Calculated properties

Formula, Space group, System, Functional, Remark, Result, measured
trigonal LaO₃Y, P3m1, -, MACE-MPA-0 (machine-learned potential), -, lowest Γ-point phonon frequency excluding acoustic modes (imaginary reported as negative) 106.8 1/cm, -
orthorhombic Bi₂O₈TaY, Immm, -, DFT (r2SCAN), -, atomic volume 14.3 A^3/atom, -
orthorhombic NbRh, Cmmm, -, RPA@r2SCAN, -, enthalpy of formation -0.41 eV/atom, -
hexagonal Rh₃W, P6₃/mmc, -, DFT (PBEsol), -, enthalpy of formation -0.30 eV/atom, -
Ti3VB4, Cm, +0.75% uniaxial strain along [100], TM, -, density of states within about 0.2 eV of the Fermi energy 0.478 states/eV per atom, -
orthorhombic Cu₂V, Cmcm, -, MACE-MPA-0 (machine-learned potential), -, atomic volume 12.5 A^3/atom, -
monoclinic C₁₀H₈N₆, P2₁/c, shear strain of +3.38% between the [100] and [010] directions, HSE06+D3, -, computed electronic band gap 4.02 eV, -
SrPtTeO6, P312, -, r2SCAN+SOC, -, "computed direct gap Eg,dir 2.526 eV", -
triclinic C₅H₆N₂S₅, P1̄, -, evGW@r2SCAN, -, computed electronic band gap 3.50 eV, -
orthorhombic Ge₂O₈SiSn, Pmmm, uniaxial strain ε = -2% along [001], DFT (PBEsol), -, direction-averaged hole mass mh (harmonic mean) 1.367 m_0; total energy per atom referenced to zero strain 5.882 meV per atom; applied uniaxial stress (σ > 0 for tension) -9.525 GPa, -
Rb2LaBiTe4, P2/m, at 1 GPa, RS-DDH, -, computed electronic band gap 2.16 eV, -
hexagonal AlLaPd, P6̄m2, -, SCAN+rVV10, -, enthalpy of formation -0.82 eV/atom, -
tetragonal Co₉Ga₂Zn, P4/mmm, at 8 GPa, DFT (PBEsol), -, unit-cell edge length a 3.494 Å; lattice parameter c 10.46 Å; calculated density 9.559 g/cc; average nearest-neighbor distance ⟨dNN⟩ 2.464 Å; minimum first-shell coordination distance d_min of Zn 2.461 Å; d_max from Zn to its first coordination shell 2.471 Å, -
N, P63/mmc, +2% biaxial strain in the (0001) plane, HSE06+D3, doubtful: two programs disagree under rev-vdW-DF2, direction-averaged hole mass mh (harmonic mean) 3.294 m_0, -
monoclinic Cl₈Hg₂K₂Pd, C2/m, +1.5% equibiaxial strain in (100), hybrid DFT (HSE06), -, computed electronic band gap 3.49 eV, -
tetragonal Br₂HK, I4/mcm, -, hybrid DFT (HSE06), -, computed electronic band gap 5.55 eV, -
tetragonal CrK₃O₄, I4̄2m, -, DFT (PBEsol), -, power reflection coefficient at 589 nm 9.861 %; refractive index at a wavelength of 589 nm 1.915; optical constant k at λ = 589 nm 0.006; refractive index at a wavelength of 193 nm 1.939; optical constant k at λ = 193 nm 1.162, -
AlPS2Se2, P1, -, hybrid DFT (HSE06), -, conduction-band effective mass 0.78 m_0, -
trigonal AgB₂F₈Ni, P3̄m1, lattice fixed to that of PdAgB₂F₈, PBEsol+DMFT, -, largest long-lived d-shell local moment in the paramagnetic state 0.993 μ_B; highest instantaneous on-site magnetic moment of the d electrons 1.002 μ_B, -
cubic BaCaNbO₆Ta, F4̄3m, +3% axial strain along [001] at fixed cross-section, PBEsol+DMFT, -, largest long-lived d-shell local moment in the paramagnetic state 0.383 μ_B; highest instantaneous on-site magnetic moment of the d electrons 1.583 μ_B; quasiparticle mass enhancement 1/Z 1.294, -
tetragonal Co₃Pt, I4/mmm, -, AM05, -, density of states within about 0.2 eV of the Fermi energy 1.086 states/eV per atom; spin polarisation of the electronic states near the Fermi level -73.78 %; maximum local spin moment 1.830 μ_B, -
tetragonal Ag₂F₈RhSr, I4̄m2, -, DFT (r2SCAN), doubtful, density of states within about 0.4 eV of the Fermi energy 0.369 states/eV per atom, -
trigonal C₆Hf₂Si₃W, P3m1, -, DFT (r2SCAN), -, unit-cell edge length a 3.260 Å; lattice parameter c 16.39 Å; calculated density 7.676 g/cc; average nearest-neighbor distance ⟨dNN⟩ 1.945 Å, -
MgZr3C, Pm-3m, -, WC, -, computed electronic band gap 0.00 eV, -
L10 FePt, -, +0.8% equibiaxial strain in (001), DFT (PBEsol), not the ground state, (001) out-of-plane strain -0.817 %, -
InGa5P2Sb4, P3m1, +1.5% biaxial strain in the (0001) plane, DFT (PBEsol), -, atomic volume 27.2 A^3/atom, -
monoclinic Al₆As₆GaN, Cm, -, hybrid DFT (HSE06), -, computed electronic band gap 1.04 eV, -
monoclinic Ta₂TiW₅, Pm, -, MACE-MPA-0 (machine-learned potential), -, G_Hill 99.22 GPa; E_Hill 266.2 GPa; ν (Hill average) 0.342; longitudinal sound speed in the polycrystalline material 4.979 km s⁻¹; polycrystalline shear wave velocity 2.442 km s⁻¹; Debye temperature from elastic constants 320.2 K, -
tetragonal AlGaS₄Zn, I4̄, -, HSE06@PBE, -, "computed direct gap Eg,dir 4.004 eV", -
rhombohedral As₂S₂Se, R3̄m, -, DFT (LDA), -, "computed direct gap Eg,dir 0.254 eV", -
monoclinic O₃W, P2₁/c, shear strain of +4.5% between the [010] and [001] directions, HISS, -, computed electronic band gap 3.53 eV, "unstrained O3W (monoclinic, P21/c): band gap = 2.8 eV"
hexagonal FeNb₆Sn₂, P6̄2m, -, DFT (LDA), doubtful: it includes the strain energy of another functional's geometry, enthalpy of formation -0.12 eV/atom, -